α-Ta₂C (P3̄m1), Cr_Ta, 1 in 18; HSE (remark: doubtful: it includes the strain energy of another functional's geometry); energy of substitution 3.13 eV
MoPt2 (Cmcm), W substituting for Mo, 1 in 12; r²SCAN; energy of substitution 0.08 eV
ecandrewsite (TiZnO₃), Ir_Ti, 1 in 8; r²SCAN; energy of substitution 8.39 eV
In₃AlO₆ (indium aluminum oxide) (P6̄m2), Se_O (next to 4 In), 1 in 18; LDA (remark: doubtful: it includes the strain energy of another functional's geometry); energy of substitution 3.34 eV
Ru-Ir-Cu-Al compound RuIrCuAl (P4mm), Ag_Cu, 1 in 8; vdW-DF-cx (remark: doubtful: it includes the strain energy of another functional's geometry); energy of substitution 0.80 eV
InGa4Al3Sb8 (Cm), As substituting for Sb (site 2 of 8), 1 in 24; vdW-DF3-opt1 (remark: doubtful: it includes the strain energy of another functional's geometry); energy of substitution -0.42 eV
VIn₂AlO₆ (vanadium indium aluminum oxide) (R3), Co_V, 1 in 4; HSE (remark: doubtful: it includes the strain energy of another functional's geometry); energy of substitution 3.92 eV
hexagonal InNi₃, Pd_Ni, 1 in 18; r²SCAN+rVV10 (remark: doubtful: it includes the strain energy of another functional's geometry); energy of substitution -0.32 eV
La-Zn compound La₃Zn₂ (I4/mmm), Hf_La (13-fold site), 1 in 15; MACE-MPA-0 (machine-learned potential); energy of substitution 0.85 eV
Ta5Al3 (Cmmm), Si substituting for Al (next to 4 Al and 8 Ta), 1 in 12; GGA-PBEsol; energy of substitution -0.33 eV
Ga₃AlSb₄ (gallium aluminum antimonide) (C222₁), Ge_Sb (next to 4 Ga), 1 in 16; PET-OMAD-S (machine-learned potential); energy of substitution 0.50 eV
cubic SnNb₃, W_Sn, 1 in 8; PET-MAD-S 1.6 (machine-learned potential); energy of substitution 0.94 eV
MgBi₂Te₄ (magnesium bismuth telluride), Sn_Bi in a sheet, 1 in 8; MACE-MPA-0 (machine-learned potential); energy of substitution 0.04 eV
ZrTe (P-6m2), Ti substituting for Zr, 1 in 18; HSE; energy of substitution 0.89 eV
Hf2Ge (I4/mcm), Re substituting for Hf, 1 in 16; r²SCAN; energy of substitution 1.52 eV
Y₄SbBi₃ (P2/c), As_Bi (site 3 of 3), 1 in 12; GGA-PBEsol; energy of substitution -0.97 eV
Ca-Ti-Nb-Ir compound CaTiNbIr₂ (I4̄m2), Hf_Ca, 1 in 5; HSE; energy of substitution 0.39 eV
MgBi₂O₆ (magnesium bismuth oxide) (P4₂/mnm), Cr_Bi, 1 in 8; HSE (remark: doubtful: it includes the strain energy of another functional's geometry); energy of substitution -1.55 eV
Li₄MoO₅ (lithium molybdenum oxide) (P1̄), Br_O (site 2 of 5), 1 in 20; HSE; energy of substitution 3.06 eV
Ba2ZrSnO6 (Fm-3m), Pb substituting for Sn, 1 in 4; r²SCAN+rVV10; energy of substitution 3.11 eV
InGaSe₂ (indium gallium selenide) (Pmma), Cd_In, 1 in 8; MACE-MPA-0+D3(BJ) (machine-learned potential); energy of substitution 0.48 eV
SnBe₂GeAs₄ (I4̄), Ga_Ge, 1 in 4; SCAN+rVV10 (remark: doubtful: it includes the strain energy of another functional's geometry); energy of substitution -0.09 eV
VSiTe (P4/nmm), I_Te, 1 in 8; optB88-vdW (remark: doubtful: it includes the strain energy of another functional's geometry); energy of substitution -0.05 eV
Nb₅B₂P (Fmmm), Bi_P, 1 in 4; PET-OMat-S (machine-learned potential); energy of substitution 4.32 eV
SnNiRhLaSb (Cmme), In_Sb, 1 in 6; r²SCAN; energy of substitution 0.98 eV
Ga6AlP2As5 (Cm), Si substituting for Ga (site 6 of 6), 1 in 12; GGA-PBEsol (remark: doubtful); energy of substitution 1.27 eV
Ba₂RuInO₆ (barium ruthenium indium oxide) (Fm3̄m), Hg_In, 1 in 4; MACE-MPA-0 (machine-learned potential) (remark: not the ground state); energy of substitution 3.80 eV
YPd8Ga4 (C2/m), Hg substituting for Ga, 1 in 8; MACE-MPA-0 (machine-learned potential); energy of substitution 1.58 eV
orthorhombic AlAgO₂, In_Ag, 1 in 8; r²SCAN; energy of substitution -0.56 eV
LiLa₂FeO₆ (lithium lanthanum iron oxide) (R3̄), Lu_La, 1 in 8; r²SCAN+rVV10 (remark: not the ground state); energy of substitution 0.90 eV
Zn₅STe₄ (Cm), P_Te (site 2 of 2), 1 in 12; HSE (remark: doubtful); energy of substitution 1.67 eV
Cu2Sn (P4/nmm), Bi substituting for Sn, 1 in 8; r²SCAN+SOC (remark: doubtful); energy of substitution 0.61 eV